Simulation summary

SnRhPd$_{2}$ (space group P4/mmm); r2SCAN; Sn 5p orbital occupancy per atom 2.4; tin 5p band centre (filled states only, Fermi level at zero) -4.17 eV
CuRhLa (space group P$\bar{6}$m2); r2SCAN; ω$_{p}$ 3.73 eV; rms Fermi velocity ⟨v_F²⟩^(1/2) 4.49 ×10⁵ m/s; ρ$_{0}$ × λ 16.3 ×10⁻¹⁶ Ω m²; plasma frequency along the direction where it is lowest 3.14 eV; ħω_p (max) 3.99 eV; resistivity × MFP along the best axis 13.6 ×10⁻¹⁶ Ω m²